Calculated properties

A C atom (in a molecule with no bond to the surface; bonded to 3 H and C) of intact adsorbed BuPO3H2 on α-cristobalite SiO2(101) with 4.9 single silanols per nm² (coverage 0.61 per nm²) was studied in HSE06 ΔSCF on r²SCAN+rVV10 geometries (remark: not checked against measurements), where its core-level C 1s binding-energy shift (relative to C bonded to 3 H and C in gaseous BuPO3H2) equals -0.27 eV.
Within HSE06 ΔSCF on r²SCAN+rVV10 geometries, a C atom (in C2H5O2; bonded to H, 2 O and C) of reacted acetic acid (turned into C2H5O2 (with H from the slab, on Si)) on Si(110), with one H on each top Si atom (coverage 0.80 per nm²) (remark: not checked against measurements; other products may be lower) is found to have a C 1s CLS vs. the C site with 2 O and one C as bonded neighbors in gas-phase AcOH of -2.81 eV.
Within r²SCAN ΔSCF on r²SCAN+rVV10 geometries, a C atom (bonded to 3 H and O; one of 4 alike) of intact adsorbed Ti(OMe)4 on non-crystalline Al2O3 carrying 7.2 OH per nm² of surface (surface coverage 0.90 nm⁻²) (remark: not checked against measurements; one small patch, and a learned potential made the glass; the surface is metastable, as it has a lower form) is found to have a core-level C 1s binding-energy shift (relative to C bonded to 3 H and O in gaseous Ti(OMe)4) of -0.08 eV, an initial-state part of the C 1s shift (relative to C bonded to 3 H and O in gaseous Ti(OMe)4) of 0.71 eV and a final-state (screening) part of the C 1s shift (relative to C bonded to 3 H and O in gaseous Ti(OMe)4) of -0.79 eV.
Within RPBE ΔSCF on r²SCAN+rVV10 geometries, a C atom (in C6H16N, which has no bond to the surface; bonded to 3 H and C; one of 3 alike) of reacted NEt3 (turned into C6H16N (with H from the slab, with no bond to the surface)) on Ru(0001) surface with a monolayer of hydrogen adsorbed at fcc hollow sites (surface coverage 0.99 nm⁻²) (remark: not checked against measurements; other products may be lower; the hole is probably overscreened in this small cell; a charge-transfer final state, so the main line may lie higher) is found to have a core-level C 1s binding-energy shift (relative to C bonded to 3 H and C in gaseous NEt3, after adding the adsorbate-free surface's work function) of 0.72 eV.